{"compound": "InGaZnO₄ (amorphous, low density, 4.75 g/cm³)", "system": "O atom (bonded to 1 In, 1 Ga and 1 Zn; 3.69 Å from the defect) at an O vacancy holding one H (charge +1; as H on metal; the missing O was bonded to 3 In; nearest metals In at 2.0 Å, In at 2.2 Å, In at 2.3 Å, Ga at 3.2 Å and Zn at 3.6 Å)", "method": "r2SCAN", "remark": "not checked against measurements; a learned potential made the glass; without the cell's charged background, about 0.2 eV higher per unit of positive charge; with the core hole its sign may differ", "initial-state O 1s binding-energy shift (relative to its element's mean in the defect-free film) [eV]": 0.15, "initial-state O 1s binding-energy shift (relative to the same atom without the defect) [eV]": 0.07}